{"formula": "Mo2SSe3", "sg": "P3m1", "xc": "GGA-PBE", "remark": "doubtful: it includes the strain energy of another functional's geometry", "formation energy [eV per atom]": -0.68}
{"formula": "silver iron zirconium fluoride AgFeZrF7", "sg": "Cmcm", "xc": "PBE+U", "formation energy [eV per atom]": -3.06}
{"formula": "ScNaSn", "sg": "F-43m", "xc": "GGA-PBEsol", "formation energy [eV per atom]": 0.16}
{"formula": "Ge3Si5C5Sn3", "sg": "R3m", "xc": "PET-OMat-S (machine-learned potential)", "formation energy [eV per atom]": 0.47}
{"formula": "barium lead tin oxide Ba4PbSn5O15", "sg": "P4/mmm", "xc": "MACE-MPA-0 (machine-learned potential)", "formation energy [eV per atom]": -2.16}
{"formula": "Sb2Se", "sg": "I41/amd", "xc": "PET-OMAD-S (machine-learned potential)", "formation energy [eV per atom]": -0.07}
{"formula": "Sc-Mo-Mn-Co compound ScMoMnCo", "sg": "P4mm", "xc": "GGA-PBEsol", "formation energy [eV per atom]": -0.04}
{"formula": "In3GaTe4", "sg": "I422", "xc": "GGA-PBEsol", "formation energy [eV per atom]": -0.21}
{"formula": "CsCl-type ZnTi", "xc": "AM05", "formation energy [eV per atom]": -0.21}
{"formula": "magnesium cadmium zinc oxide Mg4CdZnO6", "sg": "P-3m1", "xc": "GGA-PBE", "formation energy [eV per atom]": -2.09}
{"formula": "Pd-Mg-Zn compound PdMg2Zn", "sg": "P4/mmm", "xc": "MACE-MPA-0 (machine-learned potential)", "formation energy [eV per atom]": -0.43}
{"formula": "niobium tungsten molybdenum telluride NbW2MoTe8", "sg": "P-6m2", "xc": "r2SCAN+rVV10", "formation energy [eV per atom]": -0.24}
{"formula": "ordered GaP0.8As0.2", "sg": "R3m", "xc": "GGA-PBEsol", "formation energy [eV per atom]": -0.38}
{"formula": "niobium titanium vanadium silicide Nb2TiVSi4", "sg": "Pmm2", "xc": "GGA-PBEsol", "formation energy [eV per atom]": -0.44}
{"formula": "titanium orthosilicate", "sg": "F-43m", "xc": "r²SCAN", "formation energy [eV per atom]": -3.09}
{"formula": "Cd4Se3Te", "sg": "P3m1", "xc": "GGA-PBE", "formation energy [eV per atom]": -0.57}
{"formula": "yttrium scandium indium nitride YSc2In3N6", "sg": "Cm", "xc": "GGA-PBE", "remark": "doubtful: it includes the strain energy of another functional's geometry", "formation energy [eV per atom]": -0.73}
{"formula": "gallium lutetium oxide GaLuO3", "sg": "R-3", "xc": "r2SCAN+D4", "formation energy [eV per atom]": -2.94}
{"formula": "Pd-Cu-Sn compound Pd2CuSn", "sg": "P-6m2", "xc": "PET-MAD-S 1.6 (machine-learned potential)", "formation energy [eV per atom]": -0.13}
{"formula": "ordered CuBr1.5I0.5", "sg": "P-6m2", "xc": "SevenNet-0 (machine-learned potential)", "formation energy [eV per atom]": -0.27}
{"formula": "manganese zinc sulfide MnZnS2", "sg": "Cm", "xc": "MACE-MPA-0 (machine-learned potential)", "formation energy [eV per atom]": -0.68}
{"formula": "RhCo", "sg": "P3m1", "case": "P3m1 order with 12% unlike pairs", "xc": "GGA-PBEsol", "formation energy [eV per atom]": 0.08}
{"formula": "Al2B4N3P3", "sg": "Amm2", "xc": "LAK", "remark": "doubtful: it includes the strain energy of another functional's geometry", "formation energy [eV per atom]": -0.39}
{"formula": "barium titanium selenide", "sg": "Amm2", "xc": "MACE-MPA-0 (machine-learned potential)", "formation energy [eV per atom]": -1.43}